Calculated properties

MgGa2TiO6 [P63mc] / r2SCAN / volume per atom: 10.5 Å^3/atom
ZnAl2SiN4 [Cmc21, No. 36] / r2SCAN / volume per atom: 10.3 Å^3/atom
Zn2InCrS5 [Cmc21, No. 36] / a learned potential, on a structure that the potential relaxed and DFT didn't / equilibrium volume V_0 from ML force field relaxation only (no DFT relaxation): 19.59 Å^3/atom / ΔE_f with both energy and relaxation from an ML potential instead of DFT: -0.767 eV/atom / energy relative to competing phases from a machine-learning potential, on a geometry optimized with the potential but not with DFT: 165 meV per atom
Sr2NiGa5Si [Ama2, No. 40] / r2SCAN / ρ: 5.44 g/cm3 / signed distance to the hull of all other phases (positive above): 55 meV per atom / atomization energy per atom: 3.50 eV/atom / DOS at the Fermi level: 0.37 per eV per atom
SnSb2Se3S [Pnma, No. 62] / r2SCAN+rVV10 / E_f: -0.33 eV/atom
antiperovskite Mn3AgN / the RPA on formation and cohesion (on r2SCAN's orbitals) (remark: from α-Mn) / E_f (RPA): -0.23 eV/atom
V4SiAs4 [P4/mmm] / r2SCAN+rVV10 / ρ: 5.96 g/cm3 / signed distance to the hull of all other phases (positive above): 389 meV per atom / atomization energy per atom: 4.31 eV/atom / DOS at the Fermi level: 0.47 per eV per atom
(1 0 0)-oriented Lu2TiTa2Ru10Sn5 surface [I4/mmm, No. 139] / r2SCAN / surface formation energy: 2.05 J m-2
BeB2O4 [Cc, No. 9] / r2SCAN / calculated bandgap energy: 8.53 eV
Ga5C4 [P63/mmc] / r2SCAN / net magnetic moment μ: 0.00 Bohr magnetons per atom
Th2CoC2 [I4/mmm, No. 139] / r2SCAN+rVV10 / volume per atom: 17.4 Å^3/atom
MnTiTe2 [P4/mmm] / r2SCAN+rVV10 / ρ: 5.61 g/cm3 / signed distance to the hull of all other phases (positive above): 155 meV per atom / atomization energy per atom: 3.89 eV/atom / DOS at the Fermi level: 0.51 per eV per atom